1. Nb14WFe in P4/mmm: DFT-r2SCAN DOS at the Fermi level 1.10 per eV per atom
2. GdRu2B2 in Fddd, orthorhombic: DFT-r2SCAN magnetization M 1.40 μ_B/atom